First-principles data

pristine Cu(111), reaction Ru(EtCp)(NC4H4) → Ru(NC4H4)* + EtCp* (Ru(EtCp)(NC4H4) = (ethylcyclopentadienyl)(pyrrolyl)ruthenium), 0.88 nm² cell, gas at 10 Pa / transition-state theory on r2SCAN+rVV10 (remark: this method missed its lab check on sticking probabilities; a lower, reacted state exists; crowded by its periodic images; the product can fall back, so it assumes a further step that takes 1 s; the saddle may be that of another motion; with estimated vibrations) / log10 of net reaction events per site per second at 150 °C, disregarding competing reactions -15.0 / log10 of net reaction events per site per second at 250 °C, disregarding competing reactions -9.7 / log10 of net reaction events per site per second at 350 °C, disregarding competing reactions -8.7 / log10 of net reaction events per site per second at 450 °C, disregarding competing reactions -9.2
amorphous HfO2 surface bearing 6.7 OH groups per nm², reaction benzaldehyde → benzaldehyde* (bound by its C and its O), 1.19 nm² cell, gas at 10 Pa / transition-state theory on rev-vdW-DF2//r2SCAN+rVV10 (remark: this method missed its lab check on sticking probabilities; one patch of a glass that a learned potential made; the product can fall back, so it assumes a further step that takes 1 s) / log10 of net reaction events per site per second at 150 °C, disregarding competing reactions -8.4 / log10 of net reaction events per site per second at 250 °C, disregarding competing reactions -9.6 / log10 of net reaction events per site per second at 350 °C, disregarding competing reactions -10.4 / log10 of net reaction events per site per second at 450 °C, disregarding competing reactions -11.0
amorphous SiO2 surface bearing 4.1 OH groups per nm², reaction [C4H10O3P]* + Ru(PhEt)(Et-chd) → [C4H10O3P]Ru(PhEt)* + Et-chd (Ru(PhEt)(Et-chd) = (1-ethyl-1,4-cyclohexadiene)(ethylbenzene)ruthenium) at a full inhibitor layer of butylphosphonic acid (bound by BuPO3H2 + OH* → PC4H10O3* + H2O; 3.4 per nm²), 1.45 nm² cell, gas at 10 Pa / transition-state theory on optB88-vdW//r2SCAN+rVV10 (remark: not checked against measurements; no saddle was found; one patch of a glass that a learned potential made; the products lie above the transition state; the slab has a lower form; with estimated vibrations) / log10 of net reaction events per site per second at 150 °C, disregarding competing reactions -26.4 / log10 of net reaction events per site per second at 250 °C, disregarding competing reactions -20.6 / log10 of net reaction events per site per second at 350 °C, disregarding competing reactions -16.6
pristine Ru(0001), reaction C7H5O* + H2O → benzaldehyde + OH* at a full inhibitor layer of benzaldehyde (bound by benzaldehyde → C7H5O* + ½ H2; 2.5 per nm²), 1.57 nm² cell, gas at 10 Pa / transition-state theory on optB88-vdW//r2SCAN+rVV10 (remark: r2SCAN+rVV10 missed its lab check on layers' densities and losses; includes a rearrangement of the surface; the loss may only thin the layer; with estimated vibrations) / log10 of net reaction events per site per second at 150 °C, disregarding competing reactions -17.3 / log10 of net reaction events per site per second at 250 °C, disregarding competing reactions -12.5 / log10 of net reaction events per site per second at 350 °C, disregarding competing reactions -9.3 / log10 of net reaction events per site per second at 450 °C, disregarding competing reactions -7.0
bare W(110), reaction HfCp(OMe)3 → C8H13HfO3* + H* (by C-H scission; HfCp(OMe)3 = (cyclopentadienyl)trimethoxohafnium) at a full inhibitor layer of acetic acid (bound by AcOH → C2H3O2* + ½ H2; 7.4 per nm²), less one molecule per cell,, 1.48 nm² cell, gas at 10 Pa / transition-state theory on optB88-vdW//r2SCAN+rVV10 (remark: not checked against measurements; other bonds change too; with estimated vibrations) / log10 of net reaction events per site per second at 150 °C, disregarding competing reactions -21.5 / log10 of net reaction events per site per second at 250 °C, disregarding competing reactions -18.8 / log10 of net reaction events per site per second at 350 °C, disregarding competing reactions -16.9
bare TiN(100) surface, reaction [C5H4N]* + Ru(dmbd)(CO)3 → [C5H4N]Ru(dmbd)(CO)2* + CO (Ru(dmbd)(CO)3 = tricarbonyl(2,3-dimethylbutadiene)ruthenium) at a full inhibitor layer of pyridine (bound by pyridine → C5H4N* + ½ H2; 4.5 per nm²), 1.78 nm² cell, gas at 10 Pa / transition-state theory on r2SCAN+rVV10 (remark: not checked against measurements; a structure isn't fully relaxed; from a constrained structure, not a true saddle; its electronic state is in doubt; the final products' energy is unknown; with estimated vibrations) / log10 of net reaction events per site per second at 150 °C, disregarding competing reactions -70.4 / log10 of net reaction events per site per second at 250 °C, disregarding competing reactions -57.6 / log10 of net reaction events per site per second at 350 °C, disregarding competing reactions -48.9
pristine Mo(110), reaction Mo(cht)(CO)3 → Mo(cht)(CO)3* (between the inhibitors; Mo(cht)(CO)3 = tricarbonyl(cycloheptatriene)molybdenum) at a full inhibitor layer of trimethoxy(propyl)silane (bound by Si(nPr)(OMe)3 → SiC5H13O2* + CH2O* + ½ H2; 2.0 per nm²), 1.54 nm² cell, gas at 10 Pa / transition-state theory on rev-vdW-DF2//r2SCAN+rVV10 (remark: not checked against measurements; from a constrained structure, not a true saddle; the inhibitors move aside, over an unknown barrier; the top may be a constrained point on the way into the layer; with estimated vibrations) / log10 of net reaction events per site per second at 150 °C, disregarding competing reactions -9.2 / log10 of net reaction events per site per second at 250 °C, disregarding competing reactions -8.3 / log10 of net reaction events per site per second at 350 °C, disregarding competing reactions -7.6
amorphous Si3N4 with 4.3 NH2 and 4.3 NH per 100 Å² of surface, reaction [C5H7O2]* + Mo(NMe2)4 → NMe2* + [C5H7O2]Mo(NMe2)3 (Mo(NMe2)4 = tetrakis(dimethylamido)molybdenum) at a full inhibitor layer of acetylacetone (enol) (bound by Hacac + NH2* → C5H7O2* + NH3; 3.4 per nm²), 1.16 nm² cell, gas at 10 Pa / transition-state theory on r2SCAN+rVV10 (remark: not checked against measurements; from a constrained structure, not a true saddle; its edge-sharing tetrahedra may be unusually reactive; one patch of a glass that a learned potential made; the final products' energy is unknown; the slab has a lower form; with estimated vibrations) / log10 of net reaction events per site per second at 150 °C, disregarding competing reactions -56.7 / log10 of net reaction events per site per second at 250 °C, disregarding competing reactions -46.4 / log10 of net reaction events per site per second at 350 °C, disregarding competing reactions -39.4
pristine Pt(111), reaction MoO2Cl2 → MoO2Cl* + Cl* at a full inhibitor layer of butanethiol (bound by BuSH → C4H9S* + ½ H2; 5.4 per nm²), 1.67 nm² cell, gas at 10 Pa / transition-state theory on r2SCAN+rVV10 (remark: not checked against measurements; from a constrained structure, not a true saddle; the product can fall back, so it assumes a further step that takes 1 s; the top may be a constrained point on the way into the layer; with estimated vibrations) / log10 of net reaction events per site per second at 250 °C, disregarding competing reactions -19.8 / log10 of net reaction events per site per second at 400 °C, disregarding competing reactions -18.3 / log10 of net reaction events per site per second at 550 °C, disregarding competing reactions -17.3
amorphous Al2O3 surface bearing 7.2 OH groups per nm², reaction [C5H7O2]* + Mo(CO)6 → [C5H7O2]Mo(CO)5* + CO at a full inhibitor layer of acetylacetone (enol) (bound by Hacac + OH* → C5H7O2* + H2O; 3.6 per nm²), less one molecule per cell,, 1.11 nm² cell, gas at 10 Pa / transition-state theory on r2SCAN+rVV10 (remark: not checked against measurements; one patch of a glass that a learned potential made; the slab has a lower form; with estimated vibrations) / log10 of net reaction events per site per second at 150 °C, disregarding competing reactions -9.4 / log10 of net reaction events per site per second at 250 °C, disregarding competing reactions -7.5 / log10 of net reaction events per site per second at 350 °C, disregarding competing reactions -6.1
Cu2O(100) with 5.6 bridging OH per nm² (a model of copper's native oxide), reaction Ru(chd)(CO)3 → C9H7O3Ru* + H* (by C-H scission; Ru(chd)(CO)3 = tricarbonyl(1,3-cyclohexadiene)ruthenium), 1.43 nm² cell, gas at 10 Pa / transition-state theory on HSE06-D3(BJ)//r2SCAN+rVV10 (remark: r2SCAN+rVV10 missed its lab check on sticking probabilities; a by-product's leaving isn't counted; a lower path may exist; the product can fall back, so it assumes a further step that takes 1 s; with estimated vibrations) / log10 of net reaction events per site per second at 150 °C, disregarding competing reactions -17.4 / log10 of net reaction events per site per second at 250 °C, disregarding competing reactions -14.4 / log10 of net reaction events per site per second at 350 °C, disregarding competing reactions -13.2 / log10 of net reaction events per site per second at 450 °C, disregarding competing reactions -13.3
amorphous Ta2O5 surface bearing 4.7 OH groups per nm², reaction O-H* + Hf(NMe2)4 → O-Hf(NMe2)3* + HNMe2 (Hf(NMe2)4 = tetrakis(dimethylamido)hafnium) at a full inhibitor layer of butanethiol (bound by BuSH + OH* → C4H9S* + H2O; 3.1 per nm²), less one molecule per cell,, 1.27 nm² cell, gas at 10 Pa / transition-state theory on rev-vdW-DF2//r2SCAN+rVV10 (remark: not checked against measurements; an upper limit; one patch of a glass that a learned potential made; other bonds change too; the slab has a lower form; with estimated vibrations) / log10 of net reaction events per site per second at 150 °C, disregarding competing reactions 4.1 / log10 of net reaction events per site per second at 250 °C, disregarding competing reactions 4.1 / log10 of net reaction events per site per second at 350 °C, disregarding competing reactions 4.0
clean (001) surface of C54-TiSi2, reaction [C2H6N]* + HfCl4 → Cl* + [C2H6N]HfCl3 at a full inhibitor layer of (dimethylamino)trimethylsilane (bound by SiMe3(NMe2) → SiC3H9* + C2H6N*; 1.3 per nm²), 1.57 nm² cell, gas at 10 Pa / transition-state theory on rev-vdW-DF2//r2SCAN+rVV10 (remark: not checked against measurements; from a constrained structure, not a true saddle; the slab has a lower form; the top may be a constrained point on the way into the layer; with estimated vibrations) / log10 of net reaction events per site per second at 150 °C, disregarding competing reactions 2.3 / log10 of net reaction events per site per second at 250 °C, disregarding competing reactions 3.6 / log10 of net reaction events per site per second at 350 °C, disregarding competing reactions 3.1
amorphous Si2N2O with surface coverages of 1.7 nm⁻² for NH2, 3.4 nm⁻² for OH and 3.4 nm⁻² for NH, reaction O-H* + PCl3 → O-PCl2* + HCl, 1.18 nm² cell, gas at 10 Pa / transition-state theory on ωB97M-V//r2SCAN+rVV10 (remark: r2SCAN+rVV10 missed its lab check on sticking probabilities; its edge-sharing tetrahedra may be unusually reactive; one patch of a glass that a learned potential made; the adsorbed by-product has given its proton to another atom; the slab has a lower form; with estimated vibrations) / log10 of net reaction events per site per second at 150 °C, disregarding competing reactions -9.5 / log10 of net reaction events per site per second at 250 °C, disregarding competing reactions -7.9 / log10 of net reaction events per site per second at 350 °C, disregarding competing reactions -6.8 / log10 of net reaction events per site per second at 450 °C, disregarding competing reactions -6.0
AlN(0001), with NH2 on three in four of the top Al atoms and NH3 on the rest, carrying the product of N-H* + MoO2Cl2 → N-MoO2Cl* + HCl, reaction MoO2Cl* + H2 → MoHOCl(OH)*, 1.00 nm² cell, gas at 10 Pa / transition-state theory on ωB97M-V//r2SCAN+rVV10 (remark: not checked against measurements; the polar slab has an unscreened field; the precursor's own reaction is doubtful; the product can fall back, so it assumes a further step that takes 1 s; the reference surface relaxed to a lower form; with estimated vibrations) / log10 of net reaction events per site per second at 150 °C, disregarding competing reactions -20.1 / log10 of net reaction events per site per second at 250 °C, disregarding competing reactions -18.6 / log10 of net reaction events per site per second at 350 °C, disregarding competing reactions -17.6 / log10 of net reaction events per site per second at 450 °C, disregarding competing reactions -16.9
(2×1)-reconstructed Si(100) with each dimer capped by one OH and one H (OH groups all on the same side of the row), reaction O-H* + MoO2Cl2 → O-MoO2Cl* + HCl at a full inhibitor layer of (dimethylamino)trimethylsilane (bound by SiMe3(NMe2) + H* → SiC3H9* + C2H7N; 3.4 per nm²), less one molecule per cell,, 1.18 nm² cell, gas at 10 Pa / transition-state theory on optB88-vdW//r2SCAN+rVV10 (remark: not checked against measurements; an unconfirmed saddle; with estimated vibrations) / log10 of net reaction events per site per second at 250 °C, disregarding competing reactions -0.5 / log10 of net reaction events per site per second at 400 °C, disregarding competing reactions -0.6 / log10 of net reaction events per site per second at 550 °C, disregarding competing reactions -0.6